PBEsol run on ordered In0.5Al0.5As0.5P0.5 [Pmmn] finished: ρ_calc = 5.306 g cm⁻³, average distance from each atom to its closest neighbor = 2.567 Å, unit cell dimension a = 3.734 Å, b lattice parameter = 5.388 Å, length of lattice vector c = 7.706 Å, mean P-site bond distance (CN = 7) = 2.759 Å